compound & symmetry & theory & remark & highest-frequency Γ mode without LO–TO splitting [cm^-1] \\
\hline
NiAgTe & P4/nmm & HISS & without LO-TO splitting & 191 \\